Calculated properties

| Compound | Symmetry | System | measured | Functional | Remark | Result |
|---|---|---|---|---|---|---|
| Ga1 P1 Se4 | I$\bar{4}$ | (001) biaxial strain, ε = -3.6% | - | RPBE | - | electron effective mass 1.11 m_0 |
| Co2 Mn1 Pb2 Ru1 | P$\bar{3}$m1 | -0.75% uniaxial strain parallel to [1$\bar{1}$00] | - | GGA-PBEsol | - | magnetic moment 0.92 μB/atom |
| Nb1 Se2 | - | 2D sheet | - | vdW-DF2 | - | lowest zone-center optical phonon frequency (negative if imaginary) 109.0 cm^-1 |
| ordered HfGe$_{0.5}$Si$_{0.5}$O$_4$ | I$\bar{4}$ | - | - | MACE-MPA-0 (machine-learned potential) | - | c$_{44}$ 76.55 GPa; Hill-averaged Poisson ratio 0.311; polycrystalline longitudinal sound velocity 6.669 km s⁻¹; shear sound speed (polycrystalline) 3.494 km s⁻¹; elastic Debye temperature θ$_D$ 535.5 K |
| L10 FeNi | - | -1% uniaxial strain parallel to [110] | - | GGA-PBEsol | - | lowest zone-center optical phonon frequency (negative if imaginary) 210.3 cm^-1 |
| ordered TlGaS$_{0.5}$Se$_{1.5}$ | P3m1 | - | - | PBE+D3(BJ) | without LO-TO splitting | ω$_{max}$(Γ) 267 cm^-1 |
| C1 Cr1 N1 Ti1 | P4/mmm | -1% uniaxial strain parallel to [100] | - | PET-OMat-S (machine-learned potential) | not the ground state | energy difference ΔE with respect to the unstrained lattice 0.737 meV atom⁻¹; uniaxial stress (tension positive) -2.523 GPa |
| CuGa | Pm-3m | - | - | GGA-PBEsol | - | mean nearest-neighbour distance 2.603 Å; cell parameter a 3.006 Å; average nearest-neighbor distance at the 8-coordinate Ga site 2.603 Å |
| Mg1 O6 Zn5 | Cm | -1.2% uniaxial strain parallel to [100] | - | GGA-PBE | - | harmonic average of the effective mass of holes over crystal directions 0.594 m_0; energy difference ΔE with respect to the unstrained lattice 0.806 meV atom⁻¹; uniaxial stress (tension positive) -1.411 GPa |
| ordered Hf$_{0.5}$Zr$_{0.5}$TaSi$_2$ | Pmm2 | - | - | DFT-LDA | - | DOS near E$_F$ (about ±0.2 eV) 0.441 states/eV per atom |
| Ac2 Sn1 Zn1 | Fm$\bar{3}$m | - | - | DFT-LDA | without LO-TO splitting | ω$_{max}$(Γ) 117 cm^-1 |
| ordered FeGe$_{0.5}$Si$_{0.5}$ | P$\bar{6}$m2 | - | FeGe0.5Si0.5 (alloy, cubic FeSi type, P213): saturation moment per atom = 0.1 μB (polycrystal, 5 K, spontaneous moment, SQUID magnetometry) | DFT-LDA | - | magnetic moment 0.52 μB/atom |
| 4H-Ag | P63/mmc | -1.2% biaxial strain in the (0001) plane | - | GGA-PBEsol | - | DOS near E$_F$ (about ±0.2 eV) 0.272 states/eV per atom; ⟨v$_F$⟩ 13.59 10⁵ m/s; mean in-plane stress σ$_∥$ (positive = tensile) -2.615 GPa |
| Hf2SiC | P4/mmm | - | - | DFT-LDA | - | DOS near E$_F$ (about ±0.2 eV) 0.169 states/eV per atom; ⟨v$_F$⟩ 4.475 10⁵ m/s |
| Co7 Cu1 O8 | R$\bar{3}$m | keeping the LiCo$_7$O$_8$ lattice | - | GGA-PBE | - | mean nearest-neighbour distance 2.037 Å; average nearest-neighbor distance at the 6-coordinate Cu site 2.239 Å |
| Hf3ZrO8 | Pmm2 | - | - | GGA-PBEsol | - | cell parameter a 3.561 Å; lattice parameter b 7.121 Å; c 5.142 Å; D$_{calc}$ 9.611 g/cm3; mean nearest-neighbour distance 2.061 Å; shortest Zr nearest-neighbour distance 2.072 Å |